First-principles data

As2BaBi (No. 12) was studied in r2SCAN+rVV10, where its bulk modulus K equals 36 GPa.
La2LiS3 (No. 12) was studied in DFT (r2SCAN), where its bulk modulus K equals 56 GPa.